First-principles data

Formula, System, Method, Remark, Result
"F/SiO₂(0001) (α-quartz, F coverage 9.7 nm⁻²)", "etch step (*O)2SiF2 + CF4(g) → (*O)SiF3 + *OCF3 (CF4 breaking the Si-O back bond), 1.44 nm² cell", RPBE//r²SCAN+rVV10, r2SCAN+rVV10 missed its lab check on barriers, activation barrier (from the adsorbed state) 4.49 eV; transition-state energy (relative to the separated reactants) 4.63 eV; reverse barrier 1.82 eV; overall barrier (largest rise from any state to a later one) 4.63 eV
Si(100)-(2×1):F with one F per dimer atom, "etch step (*Si)CF3 → *SiF + CF2(g) (CF2 leaving; once the site has reacted with 2 F2; C in place of the reacting Si atom), 1.18 nm² cell", RPBE//r²SCAN+rVV10, r2SCAN+rVV10 missed its lab check on barriers; a lower path may exist; other bonds change too; the saddle covers only part of the step, "activation barrier 1.19 eV; overall barrier (largest rise from any state to a later one, desorption included) 1.26 eV"